With HSE06+D3(BJ), we obtain for C$_4$H$_6$As$_{10}$ (P2$_1$/c, no. 14) a calculated direct band gap of 0.719 eV.